Simulation summary

crystal; space group; system; method; remark; result
Al(CH₃)Cl₂(a) → Al(CH₃)Cl(a) + Cl(a) on the Co(0001) facet; -; -; rev-vdW-DF2; "this method missed its lab check; a bond is so stretched that an adsorbate may be little more than its pieces; further bonds break past the saddle"; activation energy (E_a) relative to the adsorbed reactant state 0.01 eV
hydroxylated α-Al₂O₃(0001) surface with 15.3 bridging OH groups per nm²; -; band of the antisymmetric C-H stretch of CH3 bonded to C (4 modes per cell) at the reacting site after the step Ru(dmbd)(CO)3 → Ru(dmbd)(CO)2* + CO (dmbd = 2,3-dimethylbutadiene), cell area 1.4 nm²; r2SCAN+rVV10; "such values missed their lab check in r2SCAN+rVV10; the product may have lower forms"; "harmonic vibrational frequency (intensity-weighted average) 3121 cm⁻¹; anharmonic frequency (Morse estimate) 2994 cm⁻¹; harmonic frequency of the deuterated isotopologue (D replacing H) 2311 cm⁻¹"
zinc-blende gallium phosphide; F4̄3m; substitutional palladium impurity at the gallium site, charge 0, spin 3/2, about Td symmetry, nucleus: Ga with 4 P at 2.36 Å, 7.7 Å from the atom with the most spin, mean of 12 alike; DD-PBE0 on HSE06 geometries; the ground state is unsure; net unpaired spin inside the atomic Voronoi polyhedron 0.005 electrons
otherwise hydrogen-terminated Si(001) 2x1 surface; -; reaction InCl3(g) → InCl2* + Cl* (dissociative adsorption) at neighbouring atoms of two dimers in one row (bare Si and bare Si), 2.36 nm² surface cell; r2SCAN+rVV10; -; "d(In-Si) of the new bond, product 2.56 Å; d(Cl-Si) of the new bond, product 2.13 Å"
diamond-cubic germanium; -; substitutional tin atom neighboring a substitutional sulfur atom, lowest-energy configuration for each charge state; HSE06; -; "relaxation volume ΔV_rel of the 0 charge state 12.0 Å3; lowest (most negative or least positive) strain derivative of the formation energy among defect orientations, (001) biaxial tension, q = 0 -84 meV/%; max. slope of formation energy vs. (001) biaxial tensile strain across orientational variants of the defect, charge 0 -43 meV/%; rate of change of the formation energy with uniaxial-stress tensile strain along [110], q = 0, lowest value over orientations -89 meV/%; strain derivative of the defect formation energy for uniaxial stress along [110] (tensile strain positive), charge state 0, maximum over defect orientations 7 meV/%"
reaction MoH2Cp2* → MoH2(Cp)* + (Cp)* on Si-terminated tetragonal MoSi2(112) precovered with 19.4 Mo per nm²; -; surface cell area 1.65 nm²; harmonic transition-state theory on RPBE//rev-vdW-DF2; "an adsorbate's ring lies on the surface, and has nearly left its metal; an adsorbed state may be short-lived; the surface itself rearranges; may be too fast, as any rise to the separated fragments isn't counted; DFT didn't follow the whole path"; "200 °C forward rate constant, log10(k/s⁻¹) 5.3; 300 °C forward rate constant, log10(k/s⁻¹) 6.4; 400 °C forward rate constant, log10(k/s⁻¹) 7.2"
O vacancy with added 2 H near the interface of HfO2/SiO2 on Si(001) (model 2); -; distance from interface 1 0.0 Å, within Si, upper (001) face adjoining SiO₂; HSE06; "one site in one model; shallow levels aren't counted"; Fermi-level-independent charge state within the band gap of Si 0.00 e
gaseous Ru(CO)3(PH3); -; name: tricarbonyl(phosphine)ruthenium; G0W0@ωB97X-D3(BJ)//ωB97X-D3(BJ); not checked against measurements; "IE of occupied level 13, numbered from the top with degenerate levels merged 18.7 eV; IE of occupied level 14, numbered from the top with degenerate levels merged 22.1 eV; IE of occupied level 15, numbered from the top with degenerate levels merged 34.2 eV"